Simulation summary

According to GGA-PBE, β-disodium disulfide (ε_biax = -3% in the (11-20) plane) has an electron band mass of 0.60 m0.
At the GGA-PBE level, Nb2AsP [Imm2] (+2% uniaxial strain along [001]) shows a lattice parameter a of 3.385 Å, a cell length b of 10.21 Å, a length of lattice vector c of 11.82 Å, a density of 7.111 g/cc, a mean nearest-neighbour distance of 2.579 Å and a shortest As–neighbor distance in the first coordination shell of 2.585 Å.
According to SevenNet-0 (machine-learned potential), ZnMnS2 [R3m] (remark: not the ground state) has an E_f of -0.7 eV/atom.
At the HSE06@PBE level, Mg3Zn5O8 [Pm] (Pm order with 42% unlike pairs) shows a calculated band gap of 3.4 eV.
According to rev-vdW-DF2, a freestanding sheet of PtSe (lattice parameters set to PtTe values) has a calculated band gap of 0.0 eV.
At the SevenNet-l3i5 (machine-learned potential) level, orthorhombic ordered InP0.75Sb0.25 [Amm2] shows a volume of 29 Å3/atom.
According to GGA-PBE, monoclinic Hf2TaNi2Si3 [Cm] has a D(E) averaged from about 0.4 eV below to about 0.4 eV above EF of 0.439 states/eV per atom.
At the LDA level, rhombohedral CoNiSi4 [R-3m] shows a D(E) averaged from about 0.4 eV below to about 0.4 eV above EF of 0.205 states/eV per atom.